Simulation summary

| crystal | space group | expt. | method | one-third of the trace of the high-frequency dielectric tensor | static refractive index n(0) averaged over directions |
|---|---|---|---|---|---|
| TiO₂ | Pnma | TiO2 (anatase, I41/amd): refractive index 2.55 (visible); TiO2 (rutile, P42/mnm): electronic permittivity 7.37 (weighted mean over directions) | DFT-PBEsol | 4.349 | 2.086 |